Calculations on demicheleite-(Cl) (BiSCl) (space group Pnma, no. 62) (pressurized to 1.5 GPa) with PBE+D3 yield a hole mass (harmonic mean over directions) of 0.609 m_e.